DFT results

monoclinic Na₃TiCl₆ (sodium titanium chloride) in P2₁/c by r2SCAN+U and HSE06 → highest polar longitudinal frequency 354 cm-1
orthorhombic Te₂SeO₇ in Pmn2₁ by r2SCAN+rVV10 and r2SCAN → strongest infrared line 624 cm-1, strongest infrared line's intensity 1825 km/mol, total infrared intensity 9242 km/mol, highest polar longitudinal frequency 933 cm-1